Task: estimate the r2SCAN result for Mg1 O6 Ta2 [Pbcn, orthorhombic].
Answer: formation energy -3.14 eV/atom

Task: estimate the r2SCAN result for Ca2 N3 Ta1 [C2/c, monoclinic].
Answer: formation energy -1.40 eV/atom

Task: estimate the r²SCAN+rVV10 result for As2 Sr1 Zn2 [Pnma, orthorhombic].
Answer: formation energy -0.79 eV/atom

Q: What does r²SCAN+rVV10 give for Pd5Se4 [P21/c]?
A: The formation energy is -0.33 eV/atom.

Task: estimate the r²SCANh result for Cd8 Ge4 P15 Sb1 Sn4 [P1, triclinic].
Answer: formation energy -0.16 eV/atom

Task: estimate the PBEsol result for TiRuGe [Ima2].
Answer: formation energy -0.71 eV/atom

Task: estimate the r²SCAN+rVV10 result for NbTe2 [R3m].
Answer: formation energy -0.54 eV/atom

Q: What does LDA give for Ti2Ni [Fd-3m]?
A: The formation energy is -0.29 eV/atom.
In the lab, it shows a formation enthalpy of -20 kcal/mol (298 K).

Q: What does r²SCAN+U give for Li1 Mn1 O4 V1 [Cmcm, orthorhombic]?
A: The formation energy is -2.38 eV/atom.

Task: estimate the r2SCAN result for Mo1 N6 Zr3 [Cmc2_1, orthorhombic].
Answer: formation energy -1.38 eV/atom

Task: estimate the r²SCAN+rVV10 result for Cu1 Ir1 Y1 [Pnma, orthorhombic].
Answer: formation energy -0.49 eV/atom

Q: What does r²SCAN+rVV10 give for S1 Se1 Tl2 [Fmmm, orthorhombic]?
A: The formation energy is -0.35 eV/atom.